Q: What does r2SCAN on HSE06 geometries give for Mn on Ge's site in diamond-cubic Ge (Fd-3m) (at the measured lattice, charge -2, spin 5/2, about Td symmetry, nucleus: Ge with 3 Ge at 2.43 to 2.44 Å and 1 Mn at 2.46 Å, 2.46 Å from the atom with the most spin, mean of 4 alike) (remark: the isotropic part lacks core polarization)?
A: The isotropic ⁷³Ge hyperfine constant is 2.89 MHz and the ⁷³Ge dipolar hyperfine constant T (A∥ = a_iso + 2T) is 0.20 MHz.